Q: What does DD-PBE0 on HSE06 geometries give for the Mo_Si defect in 3C-SiC (space group F-43m, #216) (3C polytype, charge +1, spin 1/2, about D2d symmetry, nucleus: Si with 4 C at 1.88 to 1.89 Å, 4.36 Å from the atom with the most spin, mean of 4 alike)?
A: The spin-up minus spin-down electron count in the atom's Voronoi cell is 0.000 electrons.

Task: estimate the DD-PBE0 on HSE06 geometries result for the Pt_Si-Se_Si complex in Si (charge +1, spin 1/2, about C1 symmetry, nucleus: Si with 3 Si at 2.33 to 2.37 Å and 1 Pt at 2.34 Å, 2.34 Å from the atom with the most spin) (remark: sensitive to the k-mesh).
Answer: spin-up minus spin-down electron count in the atom's Voronoi cell 0.176 electrons